* amorphous SiO2 surface model (OH coverage = 4.1 nm⁻²), band of the Si-O stretch of OH bonded to Hf and Si (one mode per cell) at the reacting site before the step O-H* + O-HfI3* → (O)2HfI2* + HI (earlier: HfI4 binds at O-H and loses I as HI), in-plane cell area of 1.5 nm²: PBEsol (remark: one small patch, and a learned potential made the glass) average length of the bonds undergoing the stretching vibration 1.670 Å
* otherwise H-covered Si(110), band of the symmetric Ga-Cl stretch of Cl bonded to Ga (mixed with the Si-Ga stretch of Ga bonded to two Cl and Si; motion of the slab's own bonds; one mode per cell) at the reacting site after the step GaCl3(g) → GaCl2* + Cl* (at two bonded surface atoms (bare Si and bare Si)), 1.3 nm² cell: r²SCAN+rVV10 (remark: the product may have lower forms) average length of the bonds undergoing the stretching vibration 2.142 Å, interatomic force constant along the bond axis, from the Cartesian Hessian 13.1 eV/Å²
* hydroxylated m-HfO2(-111) surface (OH coverage: 2.3 nm⁻² terminal, 2.3 nm⁻² bridging), band of the C-H stretch of CH3 bonded to Al and Hf (the higher in wavenumber of 2 such; one mode per cell) at the reacting site after the step O-H* + AlMe3 → O-AlMe2* + CH4, in-plane cell area of 1.3 nm²: r²SCAN+rVV10 (remark: the product may have lower forms) average length of the bonds undergoing the stretching vibration 1.101 Å, interatomic force constant along the bond axis, from the Cartesian Hessian 28.9 eV/Å²
* β-Si3N4(10-10) functionalized with NH2 at 4.5/nm² and NH at 4.5/nm², band of the antisymmetric N-H stretch of hydrogen-bonded NH2 bonded to Si (2 modes per cell) at the reacting site before the step N-H* + SiMe3(NMe2) → N-SiMe3* + HNMe2, in-plane cell area of 1.3 nm²: r²SCAN+rVV10 average length of the bonds undergoing the stretching vibration 1.015 Å, interatomic force constant along the bond axis, from the Cartesian Hessian 40.3 eV/Å²
* fully OH-covered Si-face 4H-SiC(0001) surface (one OH on each surface Si), band of the antisymmetric C-H stretch of CH3 bonded to N (the lower in wavenumber of 2 such; 7 modes per cell) at the reacting site after the step O-H* + Hf(NMe2)4 → O-Hf(NMe2)3* + HNMe2, in-plane cell area of 1.0 nm²: rev-vdW-DF2 (remark: an idealized termination; the product may have lower forms) average length of the bonds undergoing the stretching vibration 1.111 Å
* bare ruthenium (0001) substrate, band of the C-C stretch of CH bonded to two C and two Ru (mixed with the bend of CH bonded to two C and Ru; the higher in wavenumber of 2 such; one mode per cell) at the reacting site after the step RuCp2 → C10H9Ru* + H* (RuCp2 dissociates at a C-H bond of a ring), in-plane cell area of 1.0 nm²: rev-vdW-DF2 (remark: the product may have lower forms) average length of the bonds undergoing the stretching vibration 1.506 Å
* amorphous InGaZnO4 surface model (OH coverage = 6.9 nm⁻²), band of the antisymmetric W-F stretch of F bonded to W (one mode per cell) at the reacting site after the step O-H* + WF6 → O-WF5* + HF, in-plane cell area of 1.2 nm²: r²SCAN+rVV10 (remark: one small patch, and a learned potential made the glass; the product may have lower forms) average length of the bonds undergoing the stretching vibration 1.908 Å, interatomic force constant along the bond axis, from the Cartesian Hessian 17.4 eV/Å², relative contribution of the named vibration to the band 75 %
* hydroxylated (0001) surface of α-Al2O3 at a bridging OH coverage of 15.3 nm⁻², band of the Al-O stretch of OH bonded to two Al (mixed with the bend of OH bonded to two Al; 2 modes per cell) at the reacting site after the step Ru(dmbd)(CO)3 → Ru(dmbd)(CO)2* + CO (dmbd = 2,3-dimethylbutadiene), in-plane cell area of 1.4 nm²: r²SCAN+rVV10 (remark: the product may have lower forms) average length of the bonds undergoing the stretching vibration 1.816 Å, interatomic force constant along the bond axis, from the Cartesian Hessian 10.9 eV/Å²
* bare Mo(110), band of the symmetric Mo-C stretch of C bonded to two C and two Mo (mixed with the symmetric Mo-C stretch of CH bonded to two C and two Mo; skeletal bend at CH bonded to two C and two Mo; one mode per cell) at the reacting site after the step C5H5* → C5H4* + H* (earlier: Cp is adsorbed alone), 1.1 nm² cell: r²SCAN+rVV10 (remark: the product may have lower forms) average length of the bonds undergoing the stretching vibration 2.296 Å, interatomic force constant along the bond axis, from the Cartesian Hessian 4.8 eV/Å², relative contribution of the named vibration to the band 34 %
* clean Si0.75Ge0.25(001)-2×1 slab, band of the Si-H stretch of SiH bonded to three Si (one mode per cell) at the reacting site after the step PH3(g) → PH2* + H* (at the two atoms of one dimer (bare Si and bare Si)), in-plane cell area of 2.4 nm²: rev-vdW-DF2 (remark: the product may have lower forms) average length of the bonds undergoing the stretching vibration 1.504 Å
* Ge(100)-(2×1), with one SH and one H on each dimer, and every SH on the same side of the row, band of the Ge-S stretch of S bonded to Ge and Hf (mixed with the Hf-S stretch of S bonded to Ge and Hf; one mode per cell) at the reacting site after the step S-H* + Hf(NMe2)4 → S-Hf(NMe2)3* + HNMe2, 1.3 nm² cell: PBEsol (remark: the product may have lower forms) average length of the bonds undergoing the stretching vibration 2.228 Å
* H-terminated Si0.5Ge0.5(100)-(2×1) (one H per dimer atom), band of the antisymmetric C-H stretch of CH3 bonded to N (mixed with the antisymmetric C-H stretch of CH3 bonded to C; the higher in wavenumber of 2 such; one mode per cell) at the reacting site after the step Si-H* + Hf(NEtMe)4 → Si-Hf(NEtMe)3* + HNEtMe, in-plane cell area of 1.2 nm²: rev-vdW-DF2 (remark: one random arrangement of the alloy; the product may have lower forms) average length of the bonds undergoing the stretching vibration 1.101 Å